Simulation summary

MACE-MPA-0 (machine-learned potential) predicts that Pt3NiCu8 intermetallic (Pmmm, no. 47) (+1.5% uniaxial strain parallel to [100]) has a V/N of 12.9 A^3/atom.

PBEsol predicts that AuScO2 (gold scandium oxide) (P6_3/mmc, no. 194) ((0001)-plane biaxial strain: +1.5%) has a calculated bandgap of 1.99 eV.

MACE-MPA-0 (machine-learned potential) predicts that TaNbVN3 (tantalum niobium vanadium nitride) (Pm, no. 6) (remark: without LO-TO splitting) has a highest-frequency Γ mode without LO–TO splitting of 567 cm⁻¹.

PET-MAD-S 1.6 (machine-learned potential) predicts that BaSrTa2O6 (barium strontium tantalum oxide) (P4/mmm, no. 123) (+1.6% uniaxial strain parallel to [100]) has a ΔE vs. the undeformed cell of 3.514 meV per atom and a σ_uniaxial (tensile > 0) of 5.202 GPa.

PBEsol predicts that W3GeSi5 (Cm, no. 8) has a smallest first-neighbour distance of germanium of 2.628 Å and a largest Ge–ligand distance in the first coordination shell of 2.659 Å.

PBEsol predicts that Li2TaNbO6 (lithium tantalum niobium oxide) (R3, no. 146) (100% unlike-species pairs, R3 ordering) has a V/N of 10.5 A^3/atom.

PBEsol gives inverse Heusler Mn2NiSi (remark: not the ground state) a net magnetization of 0.87 μ_B/atom.

WC gives Cd2SeTe (P-4m2, no. 115) ((001)-plane biaxial strain: +3%) (remark: without LO-TO splitting) a highest-frequency Γ mode without LO–TO splitting of 167 cm⁻¹.

PBE+D3 gives AlBNAs (P-6m2, no. 187) (at 1.5 gigapascals) (remark: without LO-TO splitting) a highest-frequency Γ mode without LO–TO splitting of 963 cm⁻¹.

r2SCAN predicts that HfZr3N4 (hafnium zirconium nitride) (P-3m1, no. 164) (25% unlike-species pairs, P-3m1 ordering) has an enthalpy of formation of -1.95 eV per atom.

mBJ predicts that Th2N2Te (I4/mmm, no. 139) has a calculated smallest valence-to-conduction band gap at the same k-point of 2.257 eV.

PBE predicts that Ge5SiN8 (F-43m, no. 216) has an enthalpy of formation of -0.05 eV per atom.

PBEsol predicts that VMo2CrN4 (vanadium molybdenum chromium nitride) (P-6m2, no. 187) has a calculated bandgap of 0.00 eV.

rev-vdW-DF2 gives WMoSe4 (P-3m1) a V/N of 20.6 A^3/atom.

PBE gives Er4PrCo6Sn11 intermetallic (Cmmm, no. 65) an enthalpy of formation of -0.35 eV per atom.

WC predicts that LaH2F (P6/mmm, no. 191) (-3% strain along the [11-20] axis, no transverse cell relaxation) has a ΔE vs. the undeformed cell of 5.402 meV per atom and a σ_uniaxial (tensile > 0) of -3.502 GPa.